| Compound | Space group | System | Method | Remark | Result |
|---|---|---|---|---|---|
| As3BN4 | #215 | - | SOGGA | - | lowest optical phonon at the zone centre (negative if imaginary) -195.0 cm⁻¹ |
| CuIn2AsSe2 | #119 | +3% biaxial strain in (001), no Poisson relaxation | GGA-PBEsol | - | lowest optical phonon at the zone centre (negative if imaginary) 41.70 cm⁻¹ |
| BaLuO6Br | #149 | pressurized to 6 GPa | GGA-PBEsol | - | lowest optical phonon at the zone centre (negative if imaginary) -68.63 cm⁻¹ |
| LiLu2O3H | #71 | - | GGA-PBEsol | - | lowest optical phonon at the zone centre (negative if imaginary) 77.88 cm⁻¹; mean electronic relative permittivity 5.318; long-wavelength refractive index (mean over directions) 2.306 |
| Ca2AuGa | #225 | - | r2SCAN meta-GGA | - | lowest optical phonon at the zone centre (negative if imaginary) 65.74 cm⁻¹; electron-phonon coupling constant λ 0.448; electrons' mean free path at 300 K 7.548 nm |
| SrCuGe3 | #107 | - | rev-vdW-DF2 | - | lowest optical phonon at the zone centre (negative if imaginary) 81.08 cm⁻¹ |
| Cs2GeClBr5 | #107 | - | HSE06 hybrid DFT | - | lowest optical phonon at the zone centre (negative if imaginary) 30.52 cm⁻¹ |
| SrAg2GaGe | #44 | - | HSE06 hybrid DFT | - | lowest optical phonon at the zone centre (negative if imaginary) 51.27 cm⁻¹ |
| HfGeS2 | #166 | - | r2SCAN meta-GGA | - | lowest optical phonon at the zone centre (negative if imaginary) 45.66 cm⁻¹ |
| ordered In0.5Al1.5NP | #156 | - | MACE-MPA-0 (machine-learned potential) | - | lowest optical phonon at the zone centre (negative if imaginary) 73.29 cm⁻¹ |
| ordered GeS0.375Se0.5Te0.125 | #160 | - | PET-MAD-S 1.6 (machine-learned potential) | - | lowest optical phonon at the zone centre (negative if imaginary) 27.24 cm⁻¹ |
| Ti2WPd | P4/mmm | - | MACE-MPA-0 (machine-learned potential) | - | lowest optical phonon at the zone centre (negative if imaginary) 113.1 cm⁻¹ |
| NiAu2Zn | #119 | - | r2SCAN meta-GGA | - | lowest optical phonon at the zone centre (negative if imaginary) 107.5 cm⁻¹; resistivity from phonons at 300 K (in the basal plane) 8.154 μΩ cm; resistivity from phonons at 300 K (along c) 3.897 μΩ cm; electron-phonon coupling constant λ 0.186; electrons' mean free path at 300 K 18.14 nm |
| FeGa | #63 | - | GGA-PBEsol | not the ground state | lowest optical phonon at the zone centre (negative if imaginary) 68.44 cm⁻¹ |
| TlCdPCl6 | #149 | - | r2SCAN meta-GGA | - | lowest optical phonon at the zone centre (negative if imaginary) -60.14 cm⁻¹; mean electronic relative permittivity 3.779; long-wavelength refractive index (mean over directions) 1.944; birefringence (extraordinary less ordinary index) -0.068 |
| ScMoN3 | #40 | +3% isotropic strain within the (100) plane | r2SCAN meta-GGA | - | lowest optical phonon at the zone centre (negative if imaginary) 53.30 cm⁻¹ |
| Cs2AgRhCl6 | P-3m1 | +2% biaxial strain in the (10-10) plane | GGA-PBEsol | - | lowest optical phonon at the zone centre (negative if imaginary) 41.82 cm⁻¹; mean electronic relative permittivity 3.303; long-wavelength refractive index (mean over directions) 1.817 |
| ordered Ge0.8Sn0.2Te | #166 | - | PET-MAD-S 1.6 (machine-learned potential) | - | lowest optical phonon at the zone centre (negative if imaginary) -91.22 cm⁻¹ |
| Ti2ZrVGe2 | #115 | - | PET-OMat-S (machine-learned potential) | - | lowest optical phonon at the zone centre (negative if imaginary) 105.7 cm⁻¹ |
| GdScO2 | R-3m | - | SevenNet-l3i5 (machine-learned potential) | - | lowest optical phonon at the zone centre (negative if imaginary) 92.25 cm⁻¹ |
| Ca4SnTe5 | #139 | - | GGA-PBEsol | - | lowest optical phonon at the zone centre (negative if imaginary) 30.27 cm⁻¹ |
| Ba4PtPd | C2/m | - | GGA-PBEsol | - | lowest optical phonon at the zone centre (negative if imaginary) 36.77 cm⁻¹ |
| Ti2TaGe3 | Pmmm | - | MACE-MPA-0 (machine-learned potential) | - | lowest optical phonon at the zone centre (negative if imaginary) -106.6 cm⁻¹ |
| AgSnSb | #216 | - | DFT-LDA | doubtful | lowest optical phonon at the zone centre (negative if imaginary) 74.35 cm⁻¹ |